crystal	space group	theory	net magnetic moment μ [μB per atom]
ordered RuNiGe<sub>0.5</sub>Si<sub>0.5</sub>	P4mm	rev-vdW-DF2	0.24